bixbyite In2O3, N_O-V_In, charge +1, spin 1/2, on the In site with 6 O at a mean 2.19 Å, about C1 symmetry, nucleus: In with 6 O at 2.15 to 2.33 Å, 3.49 Å from the atom with the most spin / PBEsol on HSE06 geometries (remark: this charge is never the stable one) / e²Qq/h of ¹¹⁵In: 186 MHz / N↑ − N↓ in the atom's Voronoi cell: 0.004 electrons